First-principles data

At the AFQMC level, Ba2S3 in P-1 shows an atomisation energy per atom of 4.386 eV atom⁻¹.